r²SCAN molecular dynamics gives the recoil ejection of Ni from the surface of bare Ni(110) slab (outermost Ni atom (7 Ni–Ni bonds to the surface) given a recoil energy of 5.728 eV along the outward normal, 0.68 nm² cell, 0 K, single trajectory) a magnetic moment within the Ni's atomic spheres (at 143.95 fs) of 1.63 μB.